First-principles data

Within r2SCAN, Co substituting for Si at the coincidence interface of B20 CoSi(001) with TiN(001) (most stable site, one antisite atom per 0.77 nm², matched at 4:9 surface cells, rotated by 0°, TiN strained by -2.4% and -2.4%) (remark: an idealized interface, with no sites tried inside the TiN; the host has moments that may be an artifact; the interface was relaxed in a higher electronic state) is found to have a d_min(Co-N) at the antisite atom of 2.00 Å, a distance from the Co antisite atom to the nearest other Co atom of 2.45 Å, a d_min(Co-Si) at the antisite atom of 2.62 Å, a d_min(Co-Ti) at the antisite atom of 2.66 Å, a Bader charge of the antisite Co atom of 0.01 e and a Co antisite Hirshfeld magnetic moment of 1.44 μ_B.